Computed values

According to r2SCAN+rVV10, the 180° ferroelectric domain wall parallel to (010) in the polar orthorhombic (Pca2_1) phase of ZrO2 (with the tetragonal pattern reversed and the polar layers in register, which is locally Pbca) has a ⟨d(Zr)⟩ in the domain interior of 2.160 Å, an average zirconium bond length at the domain wall of 2.158 Å and a mean bond length l_av of Zr at the top of the barrier to domain-wall motion of 2.149 Å. At the r2SCAN+rVV10 level, the 180° domain wall on (010) in polar orthorhombic (Pca21) Zr0.75Hf0.25O2 (with the tetragonal pattern kept and the polar layers shifted by half a cell, cations ordered with one Hf in each 12-atom cell) shows a ⟨d(Zr)⟩ in the domain interior of 2.160 Å, a ⟨d(Hf)⟩ in the domain interior of 2.144 Å, an average zirconium bond length at the domain wall of 2.185 Å, an average hafnium bond length at the domain wall of 2.227 Å, a mean bond length l_av of Hf at the top of the barrier to domain-wall motion of 2.177 Å and a mean bond length l_av of Zr at the top of the barrier to domain-wall motion of 2.240 Å. According to r2SCAN+rVV10, the 180° ferroelectric domain wall parallel to (100) in the polar orthorhombic (Pca2_1) phase of Hf0.5Zr0.5O2 (with the tetragonal pattern kept and the polar layers shifted by half a cell, cations ordered in planes that alternate along a) has a ⟨d(Zr)⟩ in the domain interior of 2.159 Å, a ⟨d(Hf)⟩ in the domain interior of 2.144 Å, an average zirconium bond length at the domain wall of 2.172 Å, an average hafnium bond length at the domain wall of 2.153 Å, a mean bond length l_av of Zr at the top of the barrier to domain-wall motion of 2.169 Å and a mean bond length l_av of Hf at the top of the barrier to domain-wall motion of 2.128 Å. According to r2SCAN+rVV10, a perovskite SrTiO3/BaZrO3 (110) superlattice (3 and 1 cation planes in turn, stress-free, space group Pmc21) (remark: not checked against measurements) has a mean Zr–X distance (X = bonded atom) of 2.068 Å, a shortest nearest-neighbour bond length at Zr sites of 2.026 Å, an ECoN(Zr) of 6, a greatest distance of any Zr atom from its ideal site of 0.05 Å and a greatest distance of any O atom from its ideal site of 0.27 Å.